Calculated properties

ferroelectric lithium tantalate, substitutional Mo on the Ta site (Mo_Ta) by DD-RSH-CAM (remark: this charge state isn't settled) → shortest Mo–O bond length, q = +1 1.78 Å, distance of the Mo atom from the lattice site, charge +1 0.03 Å, shortest Mo–O bond length, q = 0 1.78 Å, distance of the Mo atom from the lattice site, charge 0 0.04 Å, shortest Mo–O bond length, q = -1 1.94 Å, distance of the Mo atom from the lattice site, charge -1 0.06 Å
wurtzite beryllium oxide, substitutional Mo on the Be site (Mo_Be) by DD-RSH-CAM → shortest Mo–O bond length, q = +1 1.95 Å, distance of the Mo atom from the lattice site, charge +1 0.29 Å, shortest Mo–O bond length, q = 0 2.04 Å, distance of the Mo atom from the lattice site, charge 0 0.20 Å, shortest Mo–O bond length, q = -1 2.08 Å, distance of the Mo atom from the lattice site, charge -1 0.08 Å
PZT 50/50 (Pb2ZrTiO6) (R3m), substitutional Mo on the Ti site (Mo_Ti) by DD-RSH-CAM (remark: this charge state isn't settled) → shortest Mo–O bond length, q = -4 2.08 Å, distance of the Mo atom from the lattice site, charge -4 0.20 Å
wurtzite zinc oxide (P63mc), substitutional Mo on the Zn site (Mo_Zn) by hybrid DFT (HSE06) (remark: this charge state isn't settled) → shortest Mo–O bond length, q = +4 1.75 Å, distance of the Mo atom from the lattice site, charge +4 0.03 Å, shortest Mo–O bond length, q = +3 1.79 Å, distance of the Mo atom from the lattice site, charge +3 0.28 Å, shortest Mo–O bond length, q = +2 1.91 Å, distance of the Mo atom from the lattice site, charge +2 0.18 Å
normal spinel magnesium aluminate, substitutional Mo on the Mg site (Mo_Mg) by hybrid DFT (HSE06) → shortest Mo–O bond length, q = -2 1.98 Å, distance of the Mo atom from the lattice site, charge -2 0.48 Å
ferroelectric lithium niobate, substitutional Mo on the Li site (Mo_Li) by hybrid DFT (HSE06) → shortest Mo–O bond length, q = +2 2.09 Å, distance of the Mo atom from the lattice site, charge +2 0.16 Å, shortest Mo–O bond length, q = +1 2.10 Å, distance of the Mo atom from the lattice site, charge +1 0.34 Å, shortest Mo–O bond length, q = -1 2.13 Å, distance of the Mo atom from the lattice site, charge -1 0.41 Å
HfO2 (P42/nmc), interstitial Mo by hybrid DFT (HSE06) (remark: this charge state isn't settled) → shortest Mo–O bond length, q = +6 1.83 Å, shortest Mo–O bond length, q = +5 1.98 Å, shortest Mo–O bond length, q = +3 2.09 Å, shortest Mo–O bond length, q = +2 2.12 Å, shortest Mo–O bond length, q = +1 2.12 Å, shortest Mo–O bond length, q = 0 2.09 Å
tetragonal lead titanate, Mo at an interstitial site (Mo_i) by DFT (r2SCAN) → shortest Mo–O bond length, q = +6 1.92 Å, shortest Mo–O bond length, q = +5 1.93 Å, shortest Mo–O bond length, q = +4 1.97 Å, shortest Mo–O bond length, q = +2 2.03 Å
cuprous oxide (Cu2O) (Pn-3m), Mo at an interstitial site (Mo_i) by hybrid DFT (HSE06) (remark: the guest may have taken a host atom's site; this charge state isn't settled) → shortest Mo–O bond length, q = +2 1.95 Å, shortest Mo–O bond length, q = +1 1.96 Å
zirconia (ZrO2) (Pca21), Mo at an interstitial site (Mo_i) by hybrid DFT (HSE06) (remark: this charge state isn't settled) → shortest Mo–O bond length, q = 0 2.09 Å
YAG (YAG) (Ia-3d), substitutional Mo on the Al site (Mo_Al), substitutional site 16a, coordination number 6 with O ligands, mean bond length at the site 1.92 Å by DFT (r2SCAN) → shortest Mo–O bond length, q = +3 1.91 Å, distance of the Mo atom from the lattice site, charge +3 0.00 Å, shortest Mo–O bond length, q = +2 1.95 Å, distance of the Mo atom from the lattice site, charge +2 0.00 Å, shortest Mo–O bond length, q = +1 2.00 Å, distance of the Mo atom from the lattice site, charge +1 0.00 Å
sapphire (alumina), substitutional Mo on the Al site (Mo_Al) by DD-RSH-CAM → shortest Mo–O bond length, q = +3 1.78 Å, distance of the Mo atom from the lattice site, charge +3 0.01 Å, shortest Mo–O bond length, q = +2 1.81 Å, distance of the Mo atom from the lattice site, charge +2 0.04 Å, shortest Mo–O bond length, q = +1 1.95 Å, distance of the Mo atom from the lattice site, charge +1 0.01 Å
ceria (CeO2), substitutional Mo on the Ce site (Mo_Ce) by DFT (r2SCAN) (remark: this charge state isn't settled) → shortest Mo–O bond length, q = +3 1.81 Å, distance of the Mo atom from the lattice site, charge +3 0.09 Å
tetragonal barium titanate (P4mm), Mo at an interstitial site (Mo_i) by DFT (r2SCAN) (remark: the perfect host is probably unstable at 0 K) → shortest Mo–O bond length, q = +6 1.76 Å, shortest Mo–O bond length, q = +5 1.82 Å, shortest Mo–O bond length, q = +4 1.89 Å, shortest Mo–O bond length, q = +3 1.97 Å, shortest Mo–O bond length, q = +2 2.04 Å, shortest Mo–O bond length, q = +1 2.07 Å
hexagonal lanthanum oxide, substitutional Mo on the La site (Mo_La) by hybrid DFT (HSE06) → shortest Mo–O bond length, q = +1 1.95 Å, distance of the Mo atom from the lattice site, charge +1 0.42 Å, shortest Mo–O bond length, q = -1 2.08 Å, distance of the Mo atom from the lattice site, charge -1 0.95 Å, shortest Mo–O bond length, q = -2 2.08 Å, distance of the Mo atom from the lattice site, charge -2 1.05 Å